| Compound | Space group | System | Functional | Remark | Result |
|---|---|---|---|---|---|
| B1 indium arsenide | - | biaxially strained by -2% in the (001) plane | HISS | - | density of states within about 0.2 eV of the Fermi level 0.441 states/eV per atom; mean Fermi velocity 8.947 10⁵ m/s; energy relative to the unstrained cell 8.940 meV/atom; mean in-plane stress, positive in tension -3.464 GPa |
| Nb3TiC4 | Cmmm, No. 65 | - | DFT (PBEsol) | - | bulk modulus 308 GPa |
| ordered MgS0.5Te0.5 | R3m, No. 160 | - | r2SCAN meta-GGA | - | lattice constant a 4.269 Å; lattice constant c 21.11 Å; density 3.115 g/cm³; mean distance to the nearest neighbour 2.539 Å |
| Sr2N2Cl | C2/c, No. 15 | biaxially strained by -1% in the (001) plane | MACE-MPA-0 (machine-learned potential) | - | lowest optical phonon at the zone centre (negative if imaginary) 77.70 cm⁻¹ |
| cadmium pyroantimonate | C2/m, No. 12 | - | HSE06 hybrid DFT | - | mean electron effective mass 0.29 m_e |
| Ga3PAsSb | P3m1, No. 156 | - | DFT (PBEsol) | - | lowest optical phonon at the zone centre (negative if imaginary) 34.29 cm⁻¹ |
| VAg | P4/nmm, No. 129 | P = 16 GPa | DFT (PBEsol) | without LO-TO splitting | highest zone-center phonon frequency 295 cm-1 |
| ordered Sc0.5In0.5N | P4/nmm, No. 129 | - | TPSSh | - | computed band gap 1.21 eV |
| Fe2CuAl3 | P4/mmm, No. 123 | - | WC | - | density of states within about 0.2 eV of the Fermi level 0.818 states/eV per atom; spin polarisation near the Fermi level -13.33 %; largest spin moment on one atom 0.090 μB |
| Cd3Mg2SeTe4 | I-4m2 | - | PET-OMat-S+D3(BJ) (machine-learned potential) | without LO-TO splitting | highest zone-center phonon frequency 276 cm-1 |
| ordered Sn0.1875Si0.3125Ge0.5 | R3m, No. 160 | - | HSE06 hybrid DFT | doubtful: it includes the strain energy of another functional's geometry | formation energy 0.09 eV/atom |
| ordered KNaSe0.5Te0.5 | P4mm, No. 99 | - | r2SCAN meta-GGA | - | lowest optical phonon at the zone centre (negative if imaginary) 70.38 cm⁻¹; mean electronic relative permittivity 3.719; long-wavelength refractive index (mean over directions) 1.928; birefringence (extraordinary less ordinary index) -0.011 |